Crystal & Symmetry & Case & Functional & Remark & Result & experimental value \\
\hline
CoRu & P3m1 & - & DFT-PBEsol & - & near-Fermi-level density of states (DOS, window half-width ≈ 0.4 eV) 1.163 states/eV per atom; spin polarization near E$_F$ -3.86 %; maximum atom-resolved spin moment 1.390 μB & - \\
FeNi$_2$ & Cmmm & - & DFT (LDA) & - & near-Fermi-level density of states (DOS, window half-width ≈ 0.4 eV) 0.885 states/eV per atom; spin polarization near E$_F$ -61.99 %; maximum atom-resolved spin moment 2.899 μB & - \\
CrO$_{12}$OsW$_2$ & Imm2 & - & DFT-PBE & - & near-Fermi-level density of states (DOS, window half-width ≈ 0.4 eV) 0.279 states/eV per atom & - \\
Ga$_3$InP$_6$Sb$_2$ & P$\bar{4}$m2 & at the lattice parameters of InGa$_3$Al$_2$P$_6$ & MS2 & - & near-Fermi-level density of states (DOS, window half-width ≈ 0.4 eV) 0.430 states/eV per atom & - \\
Cu$_3$In$_5$SbSn$_3$ & Amm2 & ε_[010] = +1.6%, uniaxial & WC & - & near-Fermi-level density of states (DOS, window half-width ≈ 0.4 eV) 0.415 states/eV per atom & - \\
WTiO4 & Pnc2 & -2.4% uniaxial strain along [100] & DFT-PBE & - & near-Fermi-level density of states (DOS, window half-width ≈ 0.4 eV) 0.624 states/eV per atom; strain energy per atom 4.684 meV atom⁻¹; uniaxial stress (tension positive) -6.037 GPa & - \\
Hf3Nb2WN6 & Cmmm & at 10 GPa & DFT-PBEsol & - & near-Fermi-level density of states (DOS, window half-width ≈ 0.4 eV) 0.415 states/eV per atom & - \\
Li$_2$NbO$_8$Ti$_3$ & R$\bar{3}$m & - & revPBE & - & near-Fermi-level density of states (DOS, window half-width ≈ 0.4 eV) 0.427 states/eV per atom & - \\
Ag$_2$Au$_3$Pt$_4$Sn$_3$ & P$\bar{3}$m1 & pressure: 9 GPa & DFT-r2SCAN & - & near-Fermi-level density of states (DOS, window half-width ≈ 0.4 eV) 0.354 states/eV per atom & - \\
Mo3Ru3Al5 & Cm & - & DFT-PBEsol & - & near-Fermi-level density of states (DOS, window half-width ≈ 0.4 eV) 0.729 states/eV per atom & - \\
As$_3$Cr$_2$Hg$_4$I$_3$ & Pm & +1.5% equibiaxial strain in (100), other strain components zero & DFT-PBEsol & - & near-Fermi-level density of states (DOS, window half-width ≈ 0.4 eV) 0.245 states/eV per atom; spin polarization near E$_F$ 72.01 %; maximum atom-resolved spin moment 3.777 μB; strain energy per atom 2.399 meV atom⁻¹; mean in-plane normal stress in the tension-positive convention 0.938 GPa & - \\
Mn$_2$Th & P6$_3$/mmc & ferromagnetic order & DFT-PBEsol & - & near-Fermi-level density of states (DOS, window half-width ≈ 0.4 eV) 1.304 states/eV per atom; spin polarization near E$_F$ -4.78 %; maximum atom-resolved spin moment 1.705 μB & - \\
Ag$_9$AuIn$_2$ & Cmmm & ε_[100] = +1.6%, uniaxial & DFT-PBE & - & near-Fermi-level density of states (DOS, window half-width ≈ 0.4 eV) 0.294 states/eV per atom & - \\
BaCu$_2$La$_2$O$_6$ & I4/mmm & at the lattice parameters of SrLa$_2$Cu$_2$O$_6$ & DFT-PBE & - & near-Fermi-level density of states (DOS, window half-width ≈ 0.4 eV) 0.212 states/eV per atom & - \\
ZnMnSeTe & Pm & - & DFT-PBE & - & near-Fermi-level density of states (DOS, window half-width ≈ 0.4 eV) 0.359 states/eV per atom; maximum atom-resolved spin moment 4.404 μB & - \\
Ag$_3$Al$_8$Cu & C222 & -1.6% isotropic strain within the (001) plane & DFT-PBE & doubtful & near-Fermi-level density of states (DOS, window half-width ≈ 0.4 eV) 0.309 states/eV per atom; strain energy per atom 3.933 meV atom⁻¹ & - \\
MoReS2Se2 & Pm & -1.2% biaxial strain in the (001) plane & PBE+D3(BJ) & - & near-Fermi-level density of states (DOS, window half-width ≈ 0.4 eV) 0.179 states/eV per atom; strain energy per atom 3.907 meV atom⁻¹; mean in-plane normal stress in the tension-positive convention -2.843 GPa & - \\
BNi$_4$Y & P6/mmm & +3.6% isotropic strain within the (10$\bar{1}$0) plane & DFT-r2SCAN & - & near-Fermi-level density of states (DOS, window half-width ≈ 0.4 eV) 0.593 states/eV per atom; strain energy per atom 29.25 meV atom⁻¹; mean in-plane normal stress in the tension-positive convention 10.04 GPa & - \\
AlB$_{12}$C$_2$ & R$\bar{3}$m & - & optB86b-vdW & - & near-Fermi-level density of states (DOS, window half-width ≈ 0.4 eV) 0.135 states/eV per atom & - \\
Mo2SiGe3 & Pm & at 10 GPa & PW91 & - & near-Fermi-level density of states (DOS, window half-width ≈ 0.4 eV) 0.132 states/eV per atom & - \\
V5B2Si & I4/mcm & - & DFT-r2SCAN & - & near-Fermi-level density of states (DOS, window half-width ≈ 0.4 eV) 0.399 states/eV per atom & - \\
Co$_6$MgP$_4$ & P$\bar{6}$m2 & ε_[0001] = +2%, uniaxial & LAK & - & near-Fermi-level density of states (DOS, window half-width ≈ 0.4 eV) 0.567 states/eV per atom; strain energy per atom 3.110 meV atom⁻¹; uniaxial stress (tension positive) 4.600 GPa & - \\
Zr4As5P3 & Pm & +2.25% shear strain between [010] and [100] & DFT-PBEsol & - & near-Fermi-level density of states (DOS, window half-width ≈ 0.4 eV) 0.184 states/eV per atom & - \\
C14 ScFe2 & P63/mmc & -1% biaxial strain in the (10-10) plane & DFT-PBE & - & near-Fermi-level density of states (DOS, window half-width ≈ 0.4 eV) 0.922 states/eV per atom; spin polarization near E$_F$ 4.57 %; maximum atom-resolved spin moment 1.504 μB & - \\
Ag$_9$Sn$_5$ & P3m1 & - & vdW-DF-C09 & - & near-Fermi-level density of states (DOS, window half-width ≈ 0.4 eV) 0.362 states/eV per atom & - \\
In$_8$IrLa$_2$ & P4/mmm & - & optB88-vdW & - & near-Fermi-level density of states (DOS, window half-width ≈ 0.4 eV) 0.443 states/eV per atom & - \\
O$_4$RuTa & P2$_1$/c & - & DFT-PBEsol & doubtful & near-Fermi-level density of states (DOS, window half-width ≈ 0.4 eV) 0.523 states/eV per atom; spin polarization near E$_F$ -36.35 % & - \\
spinel CuGa$_2$O$_4$ & Fd$\bar{3}$m & - & LDA+U & - & near-Fermi-level density of states (DOS, window half-width ≈ 0.4 eV) 0.412 states/eV per atom; spin polarization near E$_F$ -87.95 %; maximum atom-resolved spin moment 0.556 μB & - \\
CrMoN$_6$Ti$_4$ & C2/m & - & DFT-PBE & - & near-Fermi-level density of states (DOS, window half-width ≈ 0.4 eV) 0.445 states/eV per atom; spin polarization near E$_F$ 1.78 %; maximum atom-resolved spin moment 2.121 μB & - \\
inverse spinel Fe$_3$O$_4$ & - & ε_[001] = +1%, uniaxial & DFT-PBEsol & - & near-Fermi-level density of states (DOS, window half-width ≈ 0.4 eV) 0.497 states/eV per atom; spin polarization near E$_F$ -65.49 %; maximum atom-resolved spin moment 3.483 μB; strain energy per atom 0.391 meV atom⁻¹; uniaxial stress (tension positive) 1.409 GPa & unstrained Fe3O4 (Fd-3m): ordered moment 4 μB (powder, for Fe, 298 K, A (tetrahedral) site, room temperature uncertain) \\
ClCs$_2$NRb$_2$ & Pm & - & PBE+D3(BJ) & - & near-Fermi-level density of states (DOS, window half-width ≈ 0.4 eV) 0.248 states/eV per atom & - \\
Mo$_2$NbS$_8$W & P3m1 & +2.25% isotropic strain within the (0001) plane & DFT-r2SCAN & doubtful: the average over energy may be far from the value at the Fermi level itself, and can even change the other way & near-Fermi-level density of states (DOS, window half-width ≈ 0.4 eV) 0.187 states/eV per atom & - \\